DFT results

ScNi2Zn [P4/mmm, no. 123], neutral Zn-on-Ni antisite (Zn_Ni), supercell of 32 atoms | DFT (PBEsol) | near-Fermi-level density of states (DOS, window half-width ≈ 0.4 eV): 0.464 states/eV per atom
Ru2Al3 [I4/mmm, no. 139], Cd at the Ru position (Cd_Ru), sublattice concentration 1/10 | vdW-DF3-opt1 | near-Fermi-level density of states (DOS, window half-width ≈ 0.4 eV): 0.285 states/eV per atom
CaAgCu4 [F-43m], Hf substituting for Ca, 1 in 4 | DFT-LDA | near-Fermi-level density of states (DOS, window half-width ≈ 0.4 eV): 0.462 states/eV per atom
Y2CoNi4Ge3 [P-4m2], As substituting for Ge (5-fold site), 1 in 9 | BEEF-vdW | near-Fermi-level density of states (DOS, window half-width ≈ 0.4 eV): 0.798 states/eV per atom | spin polarization around the Fermi energy: -20.70 % | largest single-site spin moment (m_max): 1.663 μB
CaYPt4In2 [P-6m2, no. 187] | r2SCAN+SOC | near-Fermi-level density of states (DOS, window half-width ≈ 0.4 eV): 0.426 states/eV per atom
BaRh2Si2 [P21/c, no. 14], Co at the Rh position (Co_Rh) (site 2 of 2), 12.5% Co-doped | WC | near-Fermi-level density of states (DOS, window half-width ≈ 0.4 eV): 0.357 states/eV per atom
TaNbPd [P4/nmm], neutral Ta vacancy, 24-atom cell | HSE06 hybrid DFT | near-Fermi-level density of states (DOS, window half-width ≈ 0.4 eV): 0.597 states/eV per atom
Sc4PAsBi2 [Imma] | DFT (PBEsol) | near-Fermi-level density of states (DOS, window half-width ≈ 0.4 eV): 0.271 states/eV per atom
BaCaMg [I4mm, no. 107], neutral missing Ba atom (V_Ba), supercell of 27 atoms | rMGGAC | near-Fermi-level density of states (DOS, window half-width ≈ 0.4 eV): 0.986 states/eV per atom
RhPd2In4 [I4/mmm, no. 139], neutral C at an interstitial site (C_i), supercell of 28 atoms | DFT-LDA | near-Fermi-level density of states (DOS, window half-width ≈ 0.4 eV): 0.463 states/eV per atom
ZrIr2Ni [P4/mmm] | MS1 | near-Fermi-level density of states (DOS, window half-width ≈ 0.4 eV): 0.712 states/eV per atom
WTiSi2C4 [P3m1, no. 156] | LAK | near-Fermi-level density of states (DOS, window half-width ≈ 0.4 eV): 0.266 states/eV per atom